Simulation summary

Task: estimate the DFT-PBEsol result for Co2AlSi [Fm-3m] (no spin).
Answer: volume 10.7 A^3/atom